Computed values

Crystal & Space group & Case & measured & Method & Remark & Result \\
\hline
CaSi2 (calcium disilicide) & - & (11-20)-cut slab, ≈8 Å thick, Ca → Y substitution at the outermost Ca sites & - & PBE & - & DOS within ~0.2 eV of EF 0.499 states/eV per atom \\
antifluorite lithium selenide & Fm-3m, No. 225 & (110) surface plane, film thickness 17.0 Å & - & HSE06@PBE & - & VBM depth below vacuum 5.8 eV \\
Hg6ZnSeTe6 & R3m & - & - & PBE & - & formation energy -0.2 eV atom⁻¹ \\
cubic Laves phase Ir2La & - & neutral vacancy on the La sublattice (VLa), supercell size: 24 atoms & - & LDA & doubtful: the average over energy may be far from the value at the Fermi level itself, and can even change the other way & DOS within ~0.4 eV of EF 0.772 states/eV per atom \\
CdCl2-type nickel chloride & - & Se dopant on a Cl site (SeCl), biaxial ε∥ = -2% on (0001), 4.17% Se & - & rev-vdW-DF2 & - & cell spin magnetic moment 23 Bohr magnetons; largest single-site spin moment (m_max) 1.411 Bohr magnetons \\
ordered Ge1.5Si1.5C & R3m, No. 160 & - & - & GFN1-xTB (tight binding) & - & DOS within ~0.4 eV of EF 0.087 states/eV per atom \\
Zn3CdMg2S6 & P3m1, No. 156 & neutral vacancy on the Zn sublattice (VZn) (site 3 of 3), 36-site supercell, all Δμ = 0 relative to the elemental phases & - & PET-OMat-S (machine-learned potential) & - & formation energy 3.9 eV \\
Ge2BiSbTe5 & Cm, No. 8 & (010) surface plane, film thickness 12.1 Å & - & WC & - & CBM depth below vacuum 3.9 eV \\
211 MAX phase vanadium aluminum carbide & - & B dopant on a C site (B_C), on 1 of 8 sublattice sites & - & PBE+rVV10L & - & DOS within ~0.4 eV of EF 0.545 states/eV per atom \\
Al3Cu & Pm-3m, No. 221 & (111) surface plane, film thickness 4.5 Å & - & PET-OMAD-S (machine-learned potential) & - & surface energy 0.9 J/m² \\
ScNaO2 & R-3m, No. 166 & Sr dopant on a Na site (SrNa), (0001)-oriented, in-plane biaxial strain of +4.5%, 1 of 7 sites doped & - & MACE-MPA-0 (machine-learned potential) & - & substitution energy E_sub -0.8 eV \\
ordered Ti0.5Zr0.5O2 & P-42_1m, No. 113 & (100) surface plane, film thickness 7.2 Å & - & PBE & - & VBM depth below vacuum 7.5 eV \\
Ge7C & P-43m, No. 215 & - & - & GFN1-xTB (tight binding) & - & DOS within ~0.4 eV of EF 0.134 states/eV per atom; shear modulus (VRH average) 36.51 GPa; VRH Young's modulus 95.65 GPa; highest zone-center phonon frequency of the computed cell 311.0 1/cm; ΔH_mix from the Fd-3m end members C and Ge 428.7 meV atom⁻¹; Poisson's ratio from the Hill-averaged bulk and shear moduli 0.310 \\
sphalerite-type cadmium selenide & - & - & CdSe (P63mc): longitudinal speed of sound = 3.63 km/s, Debye temperature = 180 K; CdSe (hexagonal, class 6mm, P63mc): transverse speed of sound = 1540 m/s (piezoelectrically stiffened shear mode v4D) & SevenNet-l3i5 (machine-learned potential) & - & speed of sound (longitudinal, polycrystalline) 3.443 km/s; speed of sound (shear waves, polycrystal) 1.609 km/s; Debye temperature ΘD from the average sound velocity 173.7 K \\
vacancy-ordered double perovskite rubidium hexaiodoplatinate & - & neutral vacancy on the I sublattice (VI), supercell size: 36 atoms & - & HSE06 & - & cell spin magnetic moment 1 Bohr magnetons; largest single-site spin moment (m_max) 0.370 Bohr magnetons \\
ordered In0.4Ga0.6N & Cm, No. 8 & neutral vacancy on the N sublattice (VN) (site 2 of 5), 30-site supercell, all Δμ = 0 relative to the elemental phases & - & PBEsol & doubtful: it relaxed to a cell whose proportions differ from the given one's by over 8% & formation energy 2.8 eV \\